Formula & Space group & System & Method & Remark & Result \\
\hline
Ga$_2$AlPAs$_2$ & P3m1 & biaxial ε$_∥$ = -1.5%, (11$\bar{2}$0) plane & MACE-MPA-0 (machine-learned potential) & - & strain-induced change in total energy 4.835 meV per atom; mean in-plane stress σ$_∥$ (positive = tensile) -2.312 GPa \\
ordered In$_{0.2}$Ga$_{0.8}$As & I$\bar{4}$m2 & - & DFT (PBEsol) & without LO-TO splitting & maximum zone-center phonon frequency (no LO-TO splitting) 268 cm-1 \\
β-CuAlO$_2$ & - & biaxial ε$_∥$ = +3%, (010) plane & DFT (PBEsol) & - & strain-induced change in total energy 9.434 meV per atom; mean in-plane stress σ$_∥$ (positive = tensile) 4.881 GPa \\
IrNiSi$_2$ & Pmn2$_1$ & +3% biaxial strain parallel to (001), zero out-of-plane strain & rSCAN & - & electronic DOS in a window of about ±0.2 eV centered on the Fermi energy 0.172 states/eV per atom \\
Bi$_2$Se$_3$ & - & 2D form & HSE06@PBE & - & electron affinity χ 4.96 eV \\
C & - & 2D form & DFT-LDA & without LO-TO splitting & maximum zone-center phonon frequency (no LO-TO splitting) 1601 cm-1 \\
WMoSi$_2$C$_4$ & P3m1 & P3m1 ordering, 30% unlike pairs & WC & - & theoretical band gap 0.00 eV \\
CdGeNBi & P3m1 & under an applied pressure of 2 GPa & revPBE & - & theoretical band gap 0.00 eV \\
SnPtS$_4$ & C2/m & - & MACE-MPA-0+D3(BJ) (machine-learned potential) & - & average volume per atom 20.6 Å3/atom \\
InS & Fm$\bar{3}$m & - & DFT (PBEsol) & - & electronic DOS in a window of about ±0.2 eV centered on the Fermi energy 0.485 states/eV per atom \\
SrAl2ZrO6 & P4/mmm & at 8 GPa & r2SCAN meta-GGA & - & unit-cell edge length a 3.643 Å; c-axis lattice parameter 7.289 Å; calculated density 5.644 g cm⁻³; average nearest-neighbor distance 1.959 Å; minimum first-shell coordination distance d$_{min}$ of Al 1.805 Å; longest center-to-vertex distance in the Al coordination polyhedron 1.840 Å \\
Ga$_3$Al$_3$NAs$_5$ & Pm & +2.4% [001] uniaxial strain & DFT (PBEsol) & - & longest center-to-vertex distance in the Al coordination polyhedron 2.444 Å; mean transverse normal strain -0.692 % \\